Calculations on a pair of neutral Cr and Sn atoms in vacuum (lowest electronic state found, relative to the separated-atom limit) with scalar-relativistic PBE0 (remark: not checked against measurements) yield an interaction energy (0.7 Å apart) of 604.0 eV, an interaction energy (0.8 Å apart) of 369.7 eV, an interaction energy (0.9 Å apart) of 239.5 eV, an interaction energy (1 Å apart) of 159.7 eV, an interaction energy (1.1 Å apart) of 106.5 eV and an interaction energy (1.2 Å apart) of 70.91 eV.
Calculations on the reaction O-Zr(NMe2)3* + NH3 → O-Zr(NH2)(NMe2)2* + HNMe2 (co-reactant's ligand exchange; following O-H* + Zr(NMe2)4 → O-Zr(NMe2)3* + HNMe2; the grafted Zr is bonded to one O and one OH of the surface) on α-cristobalite SiO₂(101) surface with a single-silanol density of 4.9 nm⁻² (1.63 nm² surface cell) with r2SCAN+rVV10 yield a zero-point correction to the activation barrier (from the adsorbed state) of -0.12 eV, a zero-point correction to the transition-state energy (relative to the separated reactants) of 0.00 eV and a zero-point correction to the adsorption energy before reaction of 0.13 eV.
Calculations on the N-N pair (NO–NO) in wurtzite ZnO (P6₃mc) (charge -1, spin 1/2, about Cs symmetry, nucleus: Zn with 1 N at 1.93 Å and 3 O at 2.00 to 2.01 Å, 1.93 Å from the atom with the most spin, mean of 2 alike) with DD-PBE0 on HSE06 geometries yield a quadrupole coupling eQVzz/h of ⁶⁷Zn of -20.6 MHz and a net spin on the atom (in its Voronoi cell) of 0.003 electrons.
With DD-r2SCAN, we obtain for a Ni-on-Ga substitution (NiGa) in β-Ga₂O₃ (Ga sublattice position coordinated by 6 O atoms, mean separation 2.00 Å, total spin magnetization 0 μB (charge state +1), 1 μB (charge state 0)) (remark: a lower electronic state was found; such values missed their lab check) a vertical emission energy if radiative (electron capture at charge +1) of 3.11 eV and a vertical photoionization energy (electron release from charge 0) of 5.33 eV.
Calculations on Ni on Al's site in wurtzite AlN (P63mc) (net spin 3 μB at charge 0 and 2 μB at charge -1) with r2SCAN (remark: from an extrapolated curve; such barriers missed their lab check, and real ones can be far lower) yield a classical capture barrier from the configuration-coordinate curves (electron capture at charge 0) of 2.14 eV.
Calculations on a Mg-on-Al substitution (MgAl) in Ni₂Al₃ (P3̄m1) (Al 1a site) with PBEsol (remark: not checked against measurements) yield a formation energy relative to that of Mg's most stable site (extreme Ni-rich limit, where a native defect costs no energy) of 0.10 eV, a formation energy relative to that of Mg's most stable site (extreme Al-rich limit, where a native defect costs no energy) of 0.50 eV and a formation energy relative to that of Mg's most stable site (chemical potentials midway between their two extremes) of 0.19 eV.
Calculations on gaseous MoCp⁻ (septet, anion of: (cyclopentadienyl)molybdenum) with ωB97M-V//ωB97X-D3(BJ) yield an electronic energy of the triplet relative to the septet of 0.72 eV.
Calculations on off-center substitutional B at the Ni site in Ni₂Si (Pnma) (Ni site, Wyckoff 4c, nearest neighbor Si, dNN = 2.32 Å) with RPBE (remark: not checked against measurements) yield a formation energy relative to that of B's most stable site (extreme Ni-rich limit, where a native defect costs no energy) of 2.75 eV, a formation energy relative to that of B's most stable site (extreme Si-rich limit, where a native defect costs no energy) of 0.08 eV and a formation energy relative to that of B's most stable site (chemical potentials midway between their two extremes) of 1.21 eV.
Calculations on an Er-on-Si substitution (ErSi) in sinoite (Si₂ON₂) with r2SCAN (remark: this charge state isn't settled) yield a distance from the Er atom to its nearest neighbour, O (charge +3) of 2.06 Å, a displacement of the Er atom from the lattice site (charge +3) of 2.47 Å, a distance from the Er atom to its nearest neighbour, O (charge 0) of 2.02 Å, a displacement of the Er atom from the lattice site (charge 0) of 0.77 Å, a distance from the Er atom to its nearest neighbour, O (charge -1) of 2.03 Å and a displacement of the Er atom from the lattice site (charge -1) of 0.35 Å.
With harmonic transition-state theory on r2SCAN+rVV10//rev-vdW-DF2, we obtain for the reaction vtms* → Si(CH3)3* + CH2CH* on Al-terminated θ-CuAl2(001) (vtms: vinyltrimethylsilane, SiC5H12) (remark: the same calculation in rev-vdW-DF2 missed its lab check on barriers) a log10 of the forward rate constant in s⁻¹ (200 °C) of -1.4, a log10 of the forward rate constant in s⁻¹ (300 °C) of 1.0, a log10 of the forward rate constant in s⁻¹ (400 °C) of 2.7, a log10 of the backward rate constant in s⁻¹ (300 °C, per site at unit coverages) of 1.6 and a log10 of the reaction probability per collision from the gas (300 °C) of -2.5.
With PBE0-D3(BJ)//ωB97X-D3(BJ), we obtain for the gas-phase dissociation ZrCp(NMe2) → Zr(NMe2) + Cp (remark: not checked against measurements; a ground state's spin is unsure) a bond dissociation energy at 0 K of 4.58 eV.
Calculations on an In atom (bonded to 5 O; 2.73 Å from the defect) at interstitial H (charge +1; as a hydroxyl; nearest metals In at 2.5 Å, In at 2.7 Å, In at 2.7 Å, Zn at 2.8 Å and Zn at 2.9 Å) in amorphous InZnO_x (In/Zn = 1/1) with LAK on r2SCAN geometries (remark: such values missed their lab check, which had only other elements; a learned potential made the glass; includes a lasting rearrangement of the glass; the sign means little, as η is near 1) yield a quadrupole coupling C_Q of ¹¹⁵In of -216 MHz.